A C_O-Ca_Hf pair in baddeleyite-type HfO2 was studied in hybrid DFT (HSE06) (remark: the host may rearrange around C_O–Ca_Hf(+4); the host may rearrange around C_O(+6); C_O(+6) may not be converged), where its complex binding energy for C_O^+6 + Ca_Hf^-2 → (C_O-Ca_Hf)^+4 (energy released on pairing) equals 3.41 eV.

The V_C^0 defect in CaMn(CO3)2 (#148) (under carbon-rich conditions) was studied in r2SCAN+U, where its formation enthalpy equals 6.63 eV.

Within r2SCAN with HSE06 band edges, the F_i defect in MgGaF5 (#20) is found to have a no. of unpaired electrons for defect charge +1 of 0.00, a no. of unpaired electrons for defect charge 0 of 1 and a no. of unpaired electrons for defect charge -1 of 0.00.

Interstitial Zn in brannerite-type ZnV2O6 (C2/m) was studied in r2SCAN with HSE06 band edges (remark: further charges may be stable), where its trap level E_t − E_v (+2/+1) equals 2.50 eV and its trap depth E_c − E_t (+2/+1) equals 1.32 eV.

The N_O defect in SrSnTeO6 (#149) (under the most favorable growth conditions for the defect) was studied in r2SCAN with HSE06 band edges, where its defect formation energy at mid-gap equals 4.20 eV.

The (001) facet of Sb4(P2Se6)3 (#14) (top layer Se, then Se) was studied in r2SCAN+rVV10, where its shift of the outer Se atoms toward the vacuum, relative to the slab midplane equals -0.07 Å.

Within DFT (r2SCAN), an Al_Zn-V_In pair in InGaZnO4 (#10) (ordered alloy) (remark: Al_Zn–v_In can rearrange into a lower defect) is found to have an E(d = 4.85 Å) − E(nearest pair) for q = -2 (lowest found) of 0.16 eV and an E(d = 4.86 Å) − E(nearest pair) for q = -2 (lowest found) of 0.13 eV.

S vacancy in Cd3O2S (Cc) (in the growth that favours it most) was studied in r2SCAN with HSE06 band edges (remark: further charges may be stable), where its defect formation energy at mid-gap equals -0.74 eV.

Within r2SCAN+rVV10, Ba3CuAu (#12) is found to have an electronic density of states N(E_F) with SO coupling of 0.81 per eV per atom.

Within r2SCAN with HSE06 band edges, the Al_Si defect in beta-K2SO4-type Ba2SiO4 (under the most favorable growth conditions for the defect) (remark: further charges may be stable) is found to have a formation energy E_f of the defect with charge 0 for a Fermi level at the top of the valence band of 1.23 eV and a formation energy E_f of the defect with charge -1 for a Fermi level at the top of the valence band of 2.34 eV.

Within DFT (r2SCAN), the (10-11) facet of Ho2Zn17 (#166) (top layer a half-occupied layer of Zn, then 2 Zn) is found to have a vacuum work function of 4.11 eV.

A Ca_Zr-Ge_Zr pair in m-ZrO2 was studied in PBE0 (remark: the host may rearrange around Ca_Zr–Ge_Zr(0); the host may rearrange around Ca_Zr(0)), where its complex binding energy for Ca_Zr^0 + Ge_Zr^0 → (Ca_Zr-Ge_Zr)^0 (energy released on pairing) equals 0.93 eV.

Within DFT (r2SCAN), the (100) facet of RbNa2NiO2 (#139) (top layer RbNa2NiO2, then RbNa2NiO2, from the bulk band edges) is found to have a conduction band minimum below the vacuum level of 1.50 eV.

Within DFT (r2SCAN), a random alloy of Sc0.2In1.8Ge2O7 (C2/m) is found to have a mixing energy of 0.0 meV per atom, a regular-solution interaction parameter of 0.002 eV per shared site, a ρ_calc of 5.53 g/cc and an excess volume relative to Vegard's law of -0.2 %.

The (001) facet of HfRh4Zn3 (#123) (top layer 2 Zn, then 2 Rh and, on the other side, top layer 2 Rh, then HfZn) was studied in DFT (r2SCAN), where its γ_avg equals 2.03 J/m^2 and its mean tensile surface stress averaged over in-plane directions equals 1.1 N/m.

Within DFT (r2SCAN), the dilute Sc_Mn defect in AlB2-type MnB2 (remark: with a chemical potential of -0.86 eV for the replaced atom) is found to have a solution energy E_sol (elemental solute reference) of -1.96 eV.

The (001) facet of orthorhombic Ni4Nb2O9 (#60) (top layer a half-occupied layer of Ni, then O, O, O, Nb, Ni, 3 O, Ni, Nb, O, O, O and 2 Ni, from the bulk band edges) was studied in r2SCAN+U, where its conduction band minimum below the vacuum level equals 2.10 eV.

The Si_Sb defect in LaPdSbO6 (#149) (in equilibrium with the host's decomposition products) was studied in r2SCAN with HSE06 band edges (remark: further charges may be stable), where its formation energy E_f of the defect with charge 0 for a Fermi level at the top of the valence band equals 2.37 eV and its formation energy E_f of the defect with charge -1 for a Fermi level at the top of the valence band equals 3.61 eV.

Within hybrid DFT (HSE06), the (110) facet of luzonite-type In0.25Ga0.75As (top layer Ga2As2, then InGaAs2, from the bulk band edges) is found to have an ionisation energy of 5.32 eV.

Within DFT (r2SCAN), the (110) surface of Y2FeGaC (P4/mmm) (ending in half a plane of Y over FeGaC) is found to have an isotropic part of the surface stress tensor (positive for tension) of 0.7 N/m.

The (110) facet of K3BAs2 (#15) (top layer KAs, then K, from the bulk band edges) was studied in hybrid DFT (HSE06), where its ionisation energy equals 3.33 eV.

Within DFT (r2SCAN), the (112) facet of YSc2Zn (#71) (top layer Sc, then YZn) is found to have a vacuum work function of 3.39 eV.

The (101) facet of scheelite-type CaZnF4 (top layer F, then Ca, from the bulk band edges) was studied in DFT (r2SCAN), where its ionisation energy equals 7.31 eV.

Within DFT (r2SCAN), the (100) facet of tetragonal Fe2B (top layer Fe, then Fe) is found to have a vacuum work function of 4.28 eV. Experiment gives Fe2B (I4/mcm) a work function of 3.3 eV.